Simulation summary

Compound  Case  Method  Remark  Result
a-In-Ga-O (cation ratio In:Ga = 1:1)  O atom (bonded to 2 In and 1 Ga at 1.95 to 2.07 Å), pristine structure from quench run 1  DFT-r2SCAN  such values missed their lab check; a learned potential made the glass  oxygen-17 quadrupolar coupling C_Q 5.62 MHz; quadrupolar asymmetry parameter η<sub>Q</sub> 0.30
amorphous InGaZnO_x (In/Ga/Zn molar ratio 2/1/1)  O atom (bonded to 1 In, 1 Ga and 2 Zn; to 1 In and 2 Zn without the defect; 3.73 Å from the defect) at interstitial H (charge -1; as H on metal; nearest metals In at 1.8 Å, Zn at 1.9 Å, Zn at 1.9 Å, Zn at 2.3 Å and Ga at 3.2 Å)  HSE06 on r²SCAN geometries  such values missed their lab check; a learned potential made the glass; usually not the lowest form at this charge  oxygen-17 quadrupolar coupling C_Q 3.16 MHz
a-Ga-Zn-O (cation ratio Ga:Zn = 1:1)  O atom (bonded to 1 Ga and 2 Zn; 3.70 Å from the defect) at interstitial H (charge -1; as H on metal; nearest metals Zn at 1.7 Å, Zn at 1.8 Å, Ga at 2.5 Å, Zn at 3.1 Å and Ga at 3.3 Å)  LAK on r²SCAN geometries  such values missed their lab check; a learned potential made the glass; usually not the lowest form at this charge  oxygen-17 quadrupolar coupling C_Q 3.51 MHz
non-crystalline InGaZnO<sub>4</sub>  O atom (bonded to 3 Ga; 3.66 Å from the defect) at an O vacancy holding one H (charge +1; as H on metal; the missing O was bonded to 1 In, 2 Ga and 1 Zn; nearest metals Ga at 1.8 Å, Zn at 2.1 Å, In at 2.3 Å, Ga at 2.3 Å and Ga at 3.4 Å)  LAK on r²SCAN geometries  such values missed their lab check; a learned potential made the glass  oxygen-17 quadrupolar coupling C_Q 4.57 MHz